Computed values

Calculations on titanium at the aluminum position (TiAl) in wurtzite AlN (charge 0, spin 1/2, about Cs symmetry, nucleus: Al with 4 N at 1.87 to 1.90 Å, 3.13 Å from the atom with the most spin, mean of 2 alike) with PBEsol on HSE06 geometries (remark: the sign means little, as η is near 1) yield a ²⁷Al quadrupolar coupling constant of -1.75 MHz.
With PBE0-D3(BJ) on r2SCAN+rVV10 geometries, we obtain for the reaction La-O + NH3 → La-NH2 + H-O of one molecule with one La-O bond in amorphous La2Si2O7 (at one 2.43 Å bond picked as typical, with the attacked La bonded to 8 O, and the leaving O to 1 Si and 2 La at angles of 108° and 157° to the bond) (remark: a learned potential made the glass; a higher saddle may lie on the way) a calculated electronic gap of the cell at k = 0 in the transition state (TS) of 6.63 eV.
With HSE06 (partly with r2SCAN force constants) + T-matrix and Boltzmann transport, we obtain for titanium at the indium position (TiIn) in GaInZnO4 in No. 160 (modeled as ordered, q = +1 defects at 1E20/cm³, no phonon scattering by electrons or holes) (remark: the same calculation in r2SCAN missed its lab check on dopants that give free carriers; the defect's scattering is probably a little low; the real, disordered material conducts heat much less well) a lattice thermal conductivity along the c axis at 300 K of 16.3 W m-1 K-1.
With r2SCAN+rVV10, we obtain for the reaction W-O + HCl → W-Cl + H-O of one molecule with one W-O bond in amorphous WO3 (at one 1.69 Å bond picked as typical, with the attacked W bonded to 5 O, and the leaving O to 1 W, at the transition state) (remark: a learned potential made the glass; its cells are open ones, with large voids; the attacked bond doesn't fully break) a Bader charge on the attacked W atom of 3.00 e, a Bader charge on the leaving O atom of -0.91 e, an atoms-in-molecules (AIM) net charge of the molecule's chlorine of -0.51 e and a transferred-H Bader charge of 0.49 e.
Calculations on an O atom (bonded to 2 Si at 1.61 to 1.64 Å with an angle of 128°; 3.8 Å from the defect's centre; 0.9 Å into the amorphous SiO2 from the Si0.75Ge0.25/SiO2 interface at the channel's upper face) at P on Si's site with added H (charge 0; 1.9 Å into the Si0.75Ge0.25 from the Si0.75Ge0.25/SiO2 interface at the channel's upper face) in a stack of HfO2/SiO2 on Si0.75Ge0.25(001) strained to Si with HSE06 ΔSCF (remark: atoms' shifts narrowly missed their lab check; one small model of the interface; the alloy is an ordered stand-in) yield a defect-induced shift in the O 1s binding energy of the same atom of -0.17 eV.
With r2SCAN+rVV10//rev-vdW-DF2, we obtain for the reaction Al(CH3)2* + NiCl2* → Al(CH3)2Cl* + NiCl* on Al-terminated NiAl(100) (remark: this method puts whole depositions too far uphill) a reaction energy relative to isolated adsorbed species, without coadsorbate interactions of 0.15 eV.
With rev-vdW-DF2, we obtain for SiH3N(CH3)2 adsorbed on Si-terminated NbSi2(10-12) precovered with 9.1 Cl per nm² (1.53 nm² cell) (remark: this method missed its lab check on clean surfaces; the surface itself rearranges; an adsorbed state may be short-lived; the layer has a lower arrangement that the search missed; the search may have missed a lower arrangement of the layer; may include a further rebuilding of the surface) a surface binding energy of the adsorbate, E_b (negative if bound) of -0.48 eV.
With RPBE//r2SCAN+rVV10, we obtain for a neutral S atom on Si's site in clean Si(001)-2×1, strained by −3.0% in its plane (2.22 nm² cell) (remark: r2SCAN+rVV10 missed its lab check; its electronic state is in doubt; may include the trapping of the dopant's carrier) a segregation energy from layer 9 to layer 3 (beneath a dimer row), negative if favorable of -1.00 eV and a ΔE(9→6), negative when favorable of -0.08 eV.
Calculations on Sc on Ga's site next to interstitial F in wurtzite GaN in P63mc (net spin 1 μB at charge 0 and 0 μB at charge -1) with HISS + one-dimensional multiphonon theory with HSE06 coupling (remark: one charge is never the lowest (negative U); one vibration describes it poorly; other routes probably dominate; such values missed their lab check badly, and real capture can be far faster) yield an electron trapping cross-section at 300 K, direct multiphonon mechanism, trap charge 0 before capture of 9e-22 cm².
With r2SCAN molecular dynamics, we obtain for a recoiling N atom in BN (hexagonal BN structure, bonded to 3 B, 192-atom cell at 0 K, at r2SCAN+rVV10's lattice, kicked about 3° off [11-20], 33° from pointing at a bonded neighbour, on a line that passes 0.1 Å from the N atom 2.5 Å ahead) (remark: not checked against measurements) a stored energy of the relaxed damage for a recoil energy of 32.6 eV of 10.15 eV and a stored energy of the relaxed damage for a recoil energy of 35.7 eV of 10.13 eV.
With HSE06 hybrid DFT, we obtain for tin substituting for gallium together with added hydrogen near the amorphous HfO2/amorphous InGaZnO4 interface (1.2 Å deep in a-InGaZnO4, measured from interface 1) (remark: one site in one model; one charge is only metastable; the glass itself may hold the carrier; includes a wider rearrangement of the stack; an unsure charge correction; this method missed its lab check) an E_t − E_v (+2/0), a-InGaZnO4 of 3.30 eV.
Calculations on the recoil ejection of Cl from the surface of initially bare Al(110), then modified (added Cl: 4.4 per nm²) (kick along the outward normal to the Cl atom, which has 1 Cl-Al bond to the surface and is outermost, 0.90 nm² cell at 0 K) with PBEsol on r2SCAN geometries (remark: the same calculation in r2SCAN missed its lab check on differences between elements' cohesive energies) yield an unrelaxed binding energy of Cl (cost of removal as a neutral atom, all atoms fixed) of 3.91 eV.
With r2SCAN ΔSCF, we obtain for sodium at the magnesium position (NaMg) in B1 MgO (charge -1, atom: Mg with 6 O at 2.00 to 2.11 Å, 4.2 Å from the defect) (remark: such values missed their lab check, which had only other elements; the frozen core may make Mg's shifts 10 to 20% too large) a Mg 2p core-level shift relative to the perfect crystal of -0.54 eV, an initial-state component of the magnesium 2p XPS chemical shift, referenced to the defect-free host of -0.53 eV and a core-hole screening component of the magnesium 2p XPS chemical shift vs. the defect-free crystal of -0.01 eV.
With binary-encounter-Bethe (BEB) theory on Hartree-Fock orbitals with an ωB97M-V threshold, we obtain for gaseous RuMe3 (name: trimethylruthenium) (remark: not checked against measurements) a Maxwellian electron-impact ionization rate coefficient at T_e = 2 eV of 6.7e-16 m³/s.
With r2SCAN meta-GGA, we obtain for an additional Cl atom in a-Ta50C25N25 (in one cell, at the highest saddle of the easiest endless path, with nearby atoms Ta 2.29, Ta 2.32, C 2.40, Ta 2.41, C 2.54, C 2.59, N 2.59, C 2.62 Å away, without zero-point energy) (remark: not checked against measurements; a site's energy may be too low, if the glass itself settled; a most stable site has a host atom moved to another place, and a lower one may have been missed; for H in metallic glasses such barriers are mostly above the measured ones; a learned potential made the glass) an activation energy for diffusion of 4.39 eV.
With r2SCAN meta-GGA, we obtain for N on Si's site with added H near the interface of SiO2 on Si0.75Ge0.25(001) strained to Si (3.8 Å into the Si0.75Ge0.25 from interface 1) (remark: one site in one model; the passivant doesn't stay bonded at the defect; not checked against measurements) a dissociation energy for release of a free H atom, defect charge q = 0 in both initial and final states of 2.92 eV, a binding energy relative to an isolated H atom (positive if bound) with the Fermi level at the valence band maximum of Si0.75Ge0.25 of 2.92 eV, an energy released on binding a free H atom with the Fermi level in the middle of the Si0.75Ge0.25 band gap of 2.84 eV and a binding energy relative to an isolated H atom with the Fermi level at the conduction band minimum of Si0.75Ge0.25 (positive = bound) of 2.55 eV.
With HSE06 hybrid DFT, we obtain for Zr on Hf's site next to Zr on Hf's site in monoclinic HfO2 in P21/c (charge -1, spin 1/2, about C1 symmetry, nucleus: Zr with 7 O at 2.09 to 2.30 Å, part of the defect and with the most spin) (remark: not checked against measurements) a ⁹¹Zr quadrupole coupling constant C_Q of -18.2 MHz and a quadrupole asymmetry parameter of 0.74.
With HSE06 on r2SCAN geometries, we obtain for a Ga atom (bonded to 4 O at 1.82 to 1.89 Å) in amorphous Ga2O3 (a-Ga2O3) (undefected host, quenched structure no. 6) (remark: such values missed their lab check; a learned potential made the glass) a C_Q(⁷¹Ga) of 15.1 MHz.
With r2SCAN meta-GGA, we obtain for an O atom (bonded to 3 Ga and 1 Zn; 2.96 Å from the defect) at an O vacancy with one H 2.6 Å away (charge -1; as H on metal; the missing O was bonded to 1 Ga and 3 Zn; the metals nearest to the vacant site are Ga at 1.5 Å, Zn at 1.7 Å, Zn at 1.8 Å, Zn at 3.0 Å and Ga at 3.3 Å) in amorphous multicomponent oxide with In, Ga and Zn cations in a mole ratio of 1:3:2 (remark: not checked against measurements; a learned potential made the glass; metals trap two of the electrons, and in HSE06 such forms are almost never as stable as charge +1; without the cell's charged background, about 0.2 eV higher per unit of positive charge; with the core hole its sign may differ) an O 1s binding energy shift in the initial-state approximation, relative to the O mean in the pristine film of 0.25 eV and an initial-state O 1s core-level shift (CLS) from the same atom's binding energy in the pristine structure of -0.02 eV.
With r2SCAN meta-GGA, we obtain for Ar_i migration in Ti in No. 194 (highest-lying saddle configuration for diffusion in 3D, argon neighboured by 6 Ti, host titanium dislodged from lattice sites) a lower vibrational energy ħω of Ar perpendicular to the migration path (host atoms fixed) of 24 meV and an energy ħω of the higher of the two Ar modes transverse to the diffusion path (frozen lattice) of 34 meV.
With LAK with a full core hole on r2SCAN geometries, we obtain for an O atom (neighbours Zn at 2.00 Å (which has 5 O), Zn at 2.01 Å (4 O), In at 2.03 Å (4 O), Zn at 2.08 Å (4 O)) in amorphous oxide of In and Zn in the atomic ratio 1:5 (undefected host, quenched structure no. 6, broadening width 1 eV, energies corrected to reproduce the experimental peak in ZnO) (remark: not checked against measurements; a learned potential made the glass) a X-ray absorption cross-section σ at O K-edge peak 1 of 4 of 0.87 Mb, a σ_peak (O K-edge, 2nd of 4 peaks) of 0.74 Mb, an O K-edge absorption cross section at the 3rd of 4 peaks of 0.48 Mb and an O K-edge absorption cross section at the 4th of 4 peaks of 0.49 Mb.
Calculations on the second transition state in the aqueous oxidation of the Si-P bond of SiH2(OH)-PH2 (a cluster model of phosphorus-doped silicon) by H2O2 with HCl (3 further explicit waters, etchant at 1 mol/L, its parts already together, multistep oxidation; at this point: P-O forms, Si-P breaks, O-O breaks and H transfer) with B3LYP-D4/C-PCM yield a distance between the central Si and the leaving P of 2.383 angstrom and an imag. freq. (abs. value) of 415 cm^-1.
With ωB97M-V/SMD//B3LYP-D4 with 12 explicit outer waters and a learned potential's vibrations, we obtain for the aqueous conversion of [Zr(C4H2O4)(OH)2(H2O)2] (octahedral, singlet, ligand bound by 2 carboxyl O) to [Zr(C4H3O4)(OH)3(H2O)2] (octahedral, singlet, ligand bound by 1 carboxyl O, protonated at carboxyl O) (balanced by liquid water; ligand, in any protonation state: maleate) (remark: not checked against measurements; unsure by about 10 kJ/mol) a standard Gibbs free energy change at 25 °C of 45.0 kJ/mol.
With HSE06 on r2SCAN geometries, we obtain for an In atom (bonded to 6 O at 2.09 to 2.38 Å) (the lower in coupling of 2 such) in amorphous In-Ga oxide (In:Ga = 3:1) (defect-free, quenched sample 8) (remark: such values missed their lab check, which had only other elements; a learned potential made the glass) an indium-115 quadrupolar coupling C_Q of -223 MHz.
Calculations on the reaction Si2Cl6* → 2 SiCl3* on Mo/Si-terminated tetragonal MoSi2(110) with rev-vdW-DF2 (remark: the barrier may be too low, as DFT didn't follow the whole path; it probably has a faster way to split) yield a Si–Si distance at the transition state (breaking bond) of 3.24 angstrom, a magnitude of the imaginary frequency at the transition state in the rigid-slab approximation of 54 cm^-1, a net atomic Bader charges summed over the adsorbate in the transition state of -0.96 e and a ZPVE correction to the forward barrier height of -0.02 eV.
With B2GP-PLYP-D3(BJ)//ωB97X-D3(BJ), we obtain for the gas-phase dissociative ionization e⁻ + SeMe(OSiMe3) → Se(OSiMe3)⁺ + CH3 + 2 e⁻ (remark: not checked against measurements) a reaction threshold energy from thermochemistry at 0 K of 10.47 eV.
With HSE06 on r2SCAN geometries, we obtain for an O atom (bonded to 4 In; 2.64 Å from the defect) at an O vacancy holding two H (charge 0; as two H on metals; the missing O was bonded to 4 In; nearest metals In at 2.1 Å, In at 2.2 Å, In at 2.3 Å, In at 2.4 Å and Ga at 3.2 Å) in amorphous multicomponent oxide with In, Ga and Zn cations in a mole ratio of 4:1:1 (remark: such values missed their lab check; a learned potential made the glass) a ¹⁷O NMR quadrupolar coupling parameter C_Q of 2.37 MHz.
With HSE06 hybrid DFT, we obtain for near-interfacial oxygen vacancy in the Al2O3/Si(001) system (5.3 Å into amorphous Al2O3 from interface 2, the lower (001) face of Si against Al2O3, site bonded to 3 Al) (remark: one site in one model; shallow levels aren't counted; includes a wider rearrangement of the stack; a lower structure may be missing) a thermodynamically stable charge state with the Fermi level at the Si valence band maximum of 2 e and a thermodynamically stable charge state for E_F at the Si CBM of 0.00 e.
Calculations on CH3CH2I(a) → CH3CHI(a) + H(a) on the Ru(0001) surface with a preadsorbed iodine density of 4.9 atoms/nm² (surface cell area 1.02 nm²) with harmonic transition-state theory on r2SCAN+rVV10//rev-vdW-DF2 (remark: the same calculation in rev-vdW-DF2 missed its lab check on clean surfaces' barriers; any barrier to entering the layer is left out) yield a decadic logarithm of the reactive sticking coefficient at 300 °C in the absence of blocking by the layer of -4.6.
Calculations on a fluorine interstitial defect (F_i) in diamond (C) (net charge -1 e) with r2SCAN meta-GGA (remark: rough, as an atom is too loosely held to be harmonic) yield a bond-stretching force constant k between F and its nearest C neighbor of 29.4 eV/Å², a radial F–C force constant k_r (2nd closest neighbouring C atom) of 7.3 eV/Å², a F–C stretching force constant for the 3rd nearest C atom of 10.1 eV/Å² and a F–C stretching force constant for the 4th to 5th nearest C atoms of 12.8 eV/Å².
With r2SCAN meta-GGA, we obtain for the recoil ejection of V from the surface of (100) face of VN with no adsorbed species (primary knock-on atom V, 0.33 Å deeper than the outermost atom, 5 V–N bonds to the slab, directed along the normal toward vacuum, 0.67 nm² cell, 0 K) (remark: not checked against measurements; r2SCAN probably overstates the slab's magnetism; the free atom's calculated spin isn't the real one's) an unrelaxed binding energy of V (cost of removal as a neutral atom, all atoms fixed) of 8.02 eV.
Calculations on lithium at the vanadium position (Li_V) in V2N in No. 162 (Δμ_i ≤ 0 and vacancy E_f ≥ 0 as the only bounds on the rich limits, no limits from other compounds) with r2SCAN meta-GGA (remark: not checked against measurements) yield a solution energy of Li under V-rich conditions, relative to bulk Li of 1.23 eV and a solution energy of Li under N-rich conditions, relative to bulk Li of -0.41 eV.